{"formula": "Li-Pd-In compound LiPdIn2", "sg": "Fm-3m", "xc": "DFT-PBEsol", "bulk modulus K [GPa]": 83}
{"formula": "CsI (cesium iodide)", "sg": "Fm-3m", "xc": "DFT-PBEsol", "Voigt-Reuss-Hill Poisson ratio ν_VRH": 0.307, "longitudinal wave speed cL in a polycrystal [km s⁻¹]": 2.034, "transverse wave speed cT in a polycrystalline solid [km s⁻¹]": 1.074, "Debye characteristic temperature from elastic data [K]": 93.49, "observed": "CsI (CsCl structure, Pm-3m): longitudinal speed of sound = 2.212 km/s (polycrystal, derived from elastic constants and density, VRH average); CsI (CsCl type, Pm-3m): Poisson's ratio = 0.258 (298 K, Hill average of measured single-crystal constants, ultrasonic pulse), transverse speed of sound = 1.276 km/s (286 K, Hill average of single-crystal elastic constants, ultrasonic pulse); CsI (Pm-3m): Debye temperature = 102 K (from measurements near half the Debye temperature)"}